(100)-oriented HfSiTa surface (No. 129), 5.7 Å film / r²SCAN / density of states within about 0.2 eV of the Fermi energy 0.925 states/eV per atom
TaNiAl2, (110) film, about 8 Å thick (on the ordered crystal's own axes), with Ge for the outermost Al / TASK (remark: doubtful) / density of states within about 0.2 eV of the Fermi energy 0.338 states/eV per atom
(010)-oriented AgLa2Si surface (No. 11), 6.6 Å film / mBEEF / density of states within about 0.2 eV of the Fermi energy 1.014 states/eV per atom
(10-10)-oriented Al3Hf3IrSi2 surface (No. 189), 11.3 Å film / HSE06 / density of states within about 0.2 eV of the Fermi energy 0.380 states/eV per atom
BaCu2Si (No. 59) / rev-vdW-DF2 / density of states within about 0.2 eV of the Fermi energy 0.415 states/eV per atom
(101)-oriented AlRu5Ti4 surface (No. 123), 6.0 Å film / GGA-PBEsol / density of states within about 0.2 eV of the Fermi energy 0.510 states/eV per atom
(0001)-oriented Ga2Mg surface (No. 194), 6.8 Å film / HSE06 (remark: doubtful: the cells may differ in a second way, such as a distortion that only some of them made, so their differences needn't come from the stated change) / density of states within about 0.2 eV of the Fermi energy 0.324 states/eV per atom
(010)-oriented tungsten diphosphide surface (No. 12), 4.7 Å film / optB88-vdW / density of states within about 0.2 eV of the Fermi energy 0.589 states/eV per atom
(11-20)-oriented La4N2O surface (No. 166), 3.6 Å film / vdW-DF-cx / density of states within about 0.2 eV of the Fermi energy 1.108 states/eV per atom
(001)-oriented Ga2In2La3 surface (No. 12), 7.8 Å film / HSE06 / density of states within about 0.2 eV of the Fermi energy 0.728 states/eV per atom
(10-10)-oriented AsCrRh surface (No. 189), 5.5 Å film / AM05 (remark: not the ground state) / density of states within about 0.2 eV of the Fermi energy 0.755 states/eV per atom / spin polarization near EF 32.94 % / maximum local spin moment 3.602 μB
AuGaZr, (110)-cut slab, about 13 Å thick, with Al for the outermost Ga / r²SCAN / density of states within about 0.2 eV of the Fermi energy 0.305 states/eV per atom